| compound | symmetry | theory | remark | result |
|---|---|---|---|---|
| KSr<sub>3</sub>Br<sub>7</sub> | C2/m | r2SCAN+rVV10 | - | energy above the convex hull 64 meV atom⁻¹; cohesive energy 3.85 eV atom⁻¹; density ρ 3.76 g/cm3 |
| Nd<sub>4</sub>N<sub>2</sub>Te<sub>3</sub> | Pnma | r2SCAN+rVV10 shifted to the HSE06 gap | 4f levels left out | calculated blueshift of the absorption onset from the bandgap 0.55 eV; energy at which direct absorption first reaches 10 per micrometre 2.53 eV; direct contribution to the absorption coefficient at 589 nm 2.9 per μm; limiting efficiency of a 0.5-micrometre-thick solar cell based on the direct absorption spectrum 17.8 % |
| C<sub>40</sub>H<sub>24</sub>N<sub>6</sub>O<sub>8</sub>Zn<sub>2</sub> | P-1 | r2SCAN+rVV10 | - | mean Bader basin volume V<sub>Bader</sub> of N 14.6 Å^3; mean Bader basin volume V<sub>Bader</sub> of H 5.8 Å^3; mean Bader basin volume V<sub>Bader</sub> of Zn 11.2 Å^3; mean Bader basin volume V<sub>Bader</sub> of C 9.6 Å^3; mean Bader basin volume V<sub>Bader</sub> of O 16.7 Å^3 |
| SrPrCuSe3 | Pnma | r2SCAN+rVV10 | - | mean Bader basin volume V<sub>Bader</sub> of Sr 19.4 Å^3; mean Bader basin volume V<sub>Bader</sub> of Pr 20.0 Å^3; mean Bader basin volume V<sub>Bader</sub> of Cu 15.0 Å^3; mean Bader basin volume V<sub>Bader</sub> of Se 33.1 Å^3 |
| Mg<sub>4</sub>PdAg<sub>2</sub>Au | R-3m | r2SCAN | - | interband contribution to ε<sub>2</sub> at 0.5 eV 74; interband contribution to ε<sub>2</sub> at 0.75 eV 32; interband contribution to ε<sub>2</sub> at 1 eV 19; interband contribution to ε<sub>2</sub> at 1.25 eV 9.0; interband contribution to ε<sub>2</sub> at 1.5 eV 8.7; interband contribution to ε<sub>2</sub> at 2 eV 12 |
| TiTa<sub>2</sub>B<sub>6</sub> | P6/mmm | r2SCAN | - | G 243 GPa; Young's modulus (Y) 574 GPa; Poisson coefficient 0.18; density ρ 9.83 g/cm3; B 299 GPa; universal anisotropy factor A<sub>U</sub> 0.14 |
| C<sub>11</sub>H<sub>16</sub>BrN | P2<sub>1</sub> | r2SCAN+rVV10 | - | n-type DOS effective mass 5.9 m0; CB effective density of states at 300 K 3.6e+20 cm⁻³; energy difference between the first and second conduction bands 0.00 eV; effective hole mass 17 m0; hole DOS effective mass 11 m0; valence-band effective DOS at 300 K 9.1e+20 cm⁻³ |
| Sc<sub>2</sub>RuRh | Fm-3m | r2SCAN | - | average Bader charge of Sc 1.52 e; average Bader charge of Ru -1.48 e; average Bader charge of Rh -1.57 e |